DFT results

Within ωB97M-V/SMD//B3LYP-D4 with no outer waters, [Ru(NH3)2(H2O)4]⁴⁺(aq) (octahedral, triplet) is found to have a Ru partial atomic charge (IAO) of 1.77 e, a ⟨q_IAO(NH3)⟩ per ligand of 0.45 e, a mean IAO charge of the aqua ligands of 0.33 e, an IAO charge on the most positive H of 0.482 e and an unpaired spin population on the Ru atom of 1.79.